mercury dihydride in #136 | LDA | volume: 13.4 Å³/atom
NbMnBC in Pnma | PBE | volume: 9.5 Å³/atom